When a (110) film of ZnO (≈10-Å-thick layer) is calculated with DFT (PBE), the ionisation energy is 5.99 eV. When a (11-20) film of VSe (≈7-Å-thick layer) is calculated with HSE06 hybrid DFT (remark: not the ground state), the magnetization M is 1.25 μB per atom. When a C dopant on a P site (C_P) in Li₄Zn₄As₃P (No. 215) (1 out of 4) is calculated with PBE+D3, the computed largest Eg near the Fermi energy is 0.800 eV and the computed E_LUMO − E_HOMO is 0.000 eV. We ran AM05 on Cd₄S₃Te (No. 166) and found that its D(E) averaged from about 0.2 eV below to about 0.2 eV above EF is 0.153 states/eV per atom. When the (112̄0) surface plane of MgCdS₂ (No. 156) (film 8.2 angstroms in thickness) is calculated with revPBE+D3 (remark: doubtful: it includes the strain energy of another functional's geometry), the surface energy γ is 0.69 J m-2. When AlGaAs₂ (No. 123) is calculated with PET-OMat-S (machine-learned potential), the Voigt–Reuss–Hill shear modulus is 32.98 GPa, the Young's modulus E in the Hill approximation is 86.44 GPa, the ΔE_mix vs. Fm3̄m AlAs and Fm3̄m GaAs is 4.772 meV atom⁻¹, the νH is 0.311, the longitudinal sound velocity vl (polycrystalline) is 4.731 km s⁻¹ and the transverse sound velocity vt of the polycrystalline aggregate is 2.479 km s⁻¹. When a neutral Li interstitial defect (Liᵢ) in rock salt PbSe (selenium-rich, 32 atoms/cell) is calculated with r2SCAN meta-GGA (remark: doubtful: it includes the strain energy of another functional's geometry), the energy of formation is -0.74 eV. When cubic perovskite YAlO₃ is calculated with HSE06@PBE, the computed electronic band gap is 4.72 eV. We ran PBE+D3(BJ) on a sheet of HfSnS₂Se₂ (No. 6) (2 monolayers) and found that its cleavage energy is 0.36 J m-2. When Be₆TeSe₅ (No. 8) is calculated with HSE06@PBE, the computed electronic band gap is 3.05 eV. We ran DFT (PBE) on TaNbC₂ (No. 25) and found that its D(E) averaged from about 0.4 eV below to about 0.4 eV above EF is 0.762 states/eV per atom. We ran rSCAN on the (101̄0) surface plane of wurtzite BP (film 8.3 angstroms in thickness) and found that its electron affinity (EA) is 4.48 eV. When a sheet of Bi₂Te₂Se (No. 166) (3 monolayers) is calculated with PBE+D3(BJ), the ionisation energy is 4.99 eV. We ran DFT-LDA on the (101̄0) surface plane of Zr₂TiN₃ (No. 164) (film 10.9 angstroms in thickness) and found that its work function is 3.82 eV. When Ge₂Si₂N₄SO (No. 8) is calculated with SCAN (remark: doubtful: it includes the strain energy of another functional's geometry), the ΔE_mix vs. Cm GeSiN₂O and Cm GeSiN₂S is -54.23 meV atom⁻¹. We ran DFT (PBE) on a (110) film of Co (≈9-Å-thick layer) and found that its magnetization M is 1.68 μB per atom. We ran r2SCAN meta-GGA on the (0001) surface of rhombohedral LaOF (R-3m) (6.7 Å film) and found that its ionisation energy is 5.78 eV. We ran PET-OMAD-S (machine-learned potential) on the (100) surface plane of Cd₅S₃Se₂ (No. 119) (film 6.3 angstroms in thickness) and found that its surface energy γ is 0.41 J m-2. When a (001) film of MgO (~8 Å thick, outermost Mg replaced by Ni) is calculated with r2SCAN meta-GGA, the max. atomic spin moment ms is 1.685 μB. We ran HSE06@PBE on K₂PO₃F (No. 62) and found that its computed electronic band gap is 6.47 eV. We ran r2SCAN+D3(BJ) on a sheet of BiSbSTe2 (R3m) (3 layers) (remark: doubtful) and found that its electron affinity (EA) is 3.97 eV. We ran DFT-LDA on the (100) surface plane of SnGeO₄ (No. 113) (film 4.6 angstroms in thickness) and found that its ionisation energy is 8.50 eV. When hcp Cu (No. 194) is calculated with DFT (PBEsol), the unit-cell parameter a is 2.525 Å and the lattice parameter c is 4.120 Å. We ran HSE06@PBE on the (010) surface of MgPbS2 (Pmmn) (8.5 Å film) and found that its ionisation energy is 4.92 eV.